DFT results

ZnCuS2 (space group P-4m2) was studied in PBEsol (remark: doubtful: the cell and its end members may not have kept one structure), where its excess enthalpy over a mechanical mixture of F-43m ZnS and F-43m CuS equals 49.29 meV atom⁻¹.